TaWTi2C4 (P3m1), on the lattice of TaWMo2C4 | GGA-PBEsol | density of electronic states g(E) within roughly 0.2 eV on either side of the Fermi level 0.598 states/eV per atom
HgS<sub>3</sub>TeZn<sub>3</sub> (R3m, no. 160), under uniaxial strain of +1.6% in the [1-100] direction | PET-MAD-S 1.6+D3(BJ) (machine-learned potential) | energy difference ΔE with respect to the unstrained lattice 0.998 meV/atom | σ (uniaxial, tension positive) 0.945 GPa
AgIn<sub>2</sub>LiTe<sub>4</sub> (I-4, no. 82) | PET-OMAD-S (machine-learned potential) | G<sub>Hill</sub> 13.99 GPa | VRH Young's modulus 36.76 GPa | second-order elastic constant C<sub>11</sub> 44.61 GPa | second-order elastic constant C<sub>12</sub> 26.59 GPa | second-order elastic constant C<sub>13</sub> 26.98 GPa | second-order elastic constant C<sub>33</sub> 46.23 GPa
AlGaO<sub>6</sub>Y<sub>2</sub> (P2<sub>1</sub>/c, no. 14) | GGA-PBEsol | bulk modulus 199 GPa